[HSE] HfZrO4 in Pc, F on O's site next to N on O's site, polar orthorhombic phase, Hf and Zr in alternate (001) planes, charge +1, spin 1/2, on the O site with 1 Hf and 2 Zr at a mean 2.11 Å and the O site with 2 Hf and 1 Zr at a mean 2.11 Å, about C1 symmetry, nucleus: O with 2 Zr at 2.03 to 2.14 Å and 1 Hf at 2.14 Å, 2.82 Å from the atom with the most spin (remark: this charge is never the stable one): isotropic ¹⁷O hyperfine coupling a = -9.31 MHz, axial ¹⁷O hyperfine coupling b (A∥ = a + 2b) = -4.02 MHz, quadrupole coupling eQVzz/h of ¹⁷O = 1.77 MHz, field-gradient asymmetry η = 0.89, net spin on the atom (in its Voronoi cell) = 0.022 electrons, net s spin on the atom (in its PAW sphere) = 0.001 electrons
[DD-PBE0 on HSE06 geometries] α-quartz SiO₂, Ge_Si-Cuᵢ complex, charge +2, spin 1/2, about C1 symmetry, nucleus: O with 1 Si at 1.68 Å, 1 Ge at 1.81 Å and 1 Cu at 1.88 Å, 1.88 Å from the atom with the most spin: isotropic ¹⁷O hyperfine coupling a = -31.8 MHz, axial ¹⁷O hyperfine coupling b (A∥ = a + 2b) = -8.55 MHz, quadrupole coupling eQVzz/h of ¹⁷O = 5.65 MHz, net spin on the atom (in its Voronoi cell) = 0.041 electrons
[r2SCAN on HSE06 geometries] HfSiO4 in I41/amd, Cu on Hf's site, charge 0, spin 3/2, about Cs symmetry, nucleus: O with 1 Si at 1.63 Å, 1 Cu at 1.98 Å and 1 Hf at 2.27 Å, 1.98 Å from the atom with the most spin (remark: a lower, rearranged state exists; the ground state is unsure; in a test radical the isotropic part was over 25% off the all-electron value): isotropic ¹⁷O hyperfine coupling a = -24.9 MHz, axial ¹⁷O hyperfine coupling b (A∥ = a + 2b) = -7.23 MHz
[HSE] alpha-Al₂O₃ in R3̄c, No. 167, Ca_Al-Hf_Al complex, charge -1, spin 1/2, about C3 symmetry, nucleus: O with 4 Al at 1.86 to 1.98 Å, 3.41 Å from the atom with the most spin, mean of 3 alike: isotropic ¹⁷O hyperfine coupling a = -8.65 MHz, axial ¹⁷O hyperfine coupling b (A∥ = a + 2b) = -0.91 MHz, quadrupole coupling eQVzz/h of ¹⁷O = 2.26 MHz, field-gradient asymmetry η = 0.41, net spin on the atom (in its Voronoi cell) = 0.016 electrons, net s spin on the atom (in its PAW sphere) = 0.001 electrons
[r2SCAN on HSE06 geometries] InGaZnO4 in P2/m, Os on Ga's site, Ga and Zn ordered in rows, charge 0, spin 3/2, about Cs symmetry, nucleus: O with 1 Ga at 1.84 Å, 1 Os at 1.96 Å and 1 Zn at 2.03 Å, 1.96 Å from the atom with the most spin, mean of 2 alike (remark: in a test radical the isotropic part was over 25% off the all-electron value): isotropic ¹⁷O hyperfine coupling a = -19.3 MHz, axial ¹⁷O hyperfine coupling b (A∥ = a + 2b) = 3.43 MHz
[HSE] polar orthorhombic HfO₂ in Pca2₁, No. 29, Oᵢ-Oᵢ complex, charge -1, spin 1/2, about C1 symmetry, nucleus: O with 3 Hf at 2.03 to 2.29 Å, 4.03 Å from the atom with the most spin (remark: this charge is never the stable one; the electron may be partly the host's own): isotropic ¹⁷O hyperfine coupling a = -4.23 MHz, axial ¹⁷O hyperfine coupling b (A∥ = a + 2b) = -4.55 MHz, quadrupole coupling eQVzz/h of ¹⁷O = 1.99 MHz, field-gradient asymmetry η = 0.29, net spin on the atom (in its Voronoi cell) = 0.025 electrons, net s spin on the atom (in its PAW sphere) = 0.001 electrons
[DD-PBE0 on HSE06 geometries] monoclinic ZrO₂ in P2₁/c, No. 14, Ru_Zr center, charge -1, spin 1/2, about C1 symmetry, nucleus: O with 1 Ru at 1.99 Å and 2 Zr at 2.02 to 2.14 Å, 1.99 Å from the atom with the most spin: isotropic ¹⁷O hyperfine coupling a = -0.36 MHz, axial ¹⁷O hyperfine coupling b (A∥ = a + 2b) = -6.46 MHz, quadrupole coupling eQVzz/h of ¹⁷O = -3.32 MHz, net spin on the atom (in its Voronoi cell) = 0.036 electrons
[DD-PBE0 on HSE06 geometries] beta-Ga₂O₃ in C2/m, No. 12, Fe_Ga-Li_Ga complex, charge +1, spin 3, on the Ga site with 4 O at a mean 1.84 Å and the Ga site with 6 O at a mean 2.00 Å, about C1 symmetry, nucleus: O with 1 Fe at 1.71 Å, 1 Li at 1.96 Å and 1 Ga at 2.04 Å, 1.71 Å from the atom with the most spin: isotropic ¹⁷O hyperfine coupling a = -5.30 MHz, axial ¹⁷O hyperfine coupling b (A∥ = a + 2b) = 7.70 MHz, quadrupole coupling eQVzz/h of ¹⁷O = -7.39 MHz, net spin on the atom (in its Voronoi cell) = 0.078 electrons
[HSE] A-La₂O₃, Zr_La-Oᵢ complex, charge +2, spin 1/2, about C1 symmetry, nucleus: O with 1 Zr at 2.10 Å, 1 O at 2.41 Å and 3 La at 2.52 to 2.57 Å, 2.41 Å from the atom with the most spin: isotropic ¹⁷O hyperfine coupling a = -21.3 MHz, axial ¹⁷O hyperfine coupling b (A∥ = a + 2b) = -20.2 MHz, quadrupole coupling eQVzz/h of ¹⁷O = -1.28 MHz, field-gradient asymmetry η = 0.78, net spin on the atom (in its Voronoi cell) = 0.121 electrons, net s spin on the atom (in its PAW sphere) = 0.004 electrons
[HSE] wurtzite ZnO in P6₃mc, No. 186, Cu_Zn-Na_Zn complex, charge 0, spin 1, about Cs symmetry, nucleus: O with 1 Cu at 1.84 Å, 2 Zn at 1.97 Å and 1 Na at 2.25 Å, 1.84 Å from the atom with the most spin: isotropic ¹⁷O hyperfine coupling a = -20.8 MHz, axial ¹⁷O hyperfine coupling b (A∥ = a + 2b) = -20.9 MHz, net spin on the atom (in its Voronoi cell) = 0.300 electrons, net s spin on the atom (in its PAW sphere) = 0.007 electrons, net p spin on the atom (in its PAW sphere) = 0.257 electrons
[r2SCAN on HSE06 geometries] periclase (MgO), Cd_Mg center, charge +1, spin 1/2, about D2h symmetry, nucleus: O with 5 Mg at 2.12 to 2.16 Å and 1 Cd at 2.14 Å, with the most spin, mean of 2 alike (remark: in a test radical the isotropic part was over 25% off the all-electron value): isotropic ¹⁷O hyperfine coupling a = -35.0 MHz, axial ¹⁷O hyperfine coupling b (A∥ = a + 2b) = -32.1 MHz
[PBEsol on HSE06 geometries] tetragonal SrTiO3 in I4/mcm, Os on Ti's site, charge +3, spin 1/2, about C1 symmetry, nucleus: O with 1 Os at 1.82 Å, 1 Ti at 2.22 Å and 2 Sr at 2.77 to 2.82 Å, 1.82 Å from the atom with the most spin (remark: some of the distortion may be the host's own): isotropic ¹⁷O hyperfine coupling a = 0.73 MHz, axial ¹⁷O hyperfine coupling b (A∥ = a + 2b) = -1.47 MHz, quadrupole coupling eQVzz/h of ¹⁷O = -0.98 MHz, net spin on the atom (in its Voronoi cell) = -0.015 electrons
[r2SCAN on HSE06 geometries] cubic Y2O3 in Ia-3, vacancy of O next to a vacancy of Y, charge -2, spin 1/2, on the Y site with 6 O at a mean 2.28 Å, about C1 symmetry, nucleus: O with 4 Y at 2.22 to 2.34 Å, 4.29 Å from the atom with the most spin (remark: in a test radical the isotropic part was over 25% off the all-electron value): isotropic ¹⁷O hyperfine coupling a = -12.6 MHz, axial ¹⁷O hyperfine coupling b (A∥ = a + 2b) = -2.84 MHz